DFT results

With r2SCAN+rVV10, we obtain for a neutral boron antisite on the phosphorus site in AlBNP in P-6m2 (biaxial ε_∥ = +1.5%, (0001) plane in the ordered lattice's basis, cell size 48 atoms, μ_i at pure-element values) (remark: doubtful: it includes the strain energy of another functional's geometry) an E_form of 2.4 eV.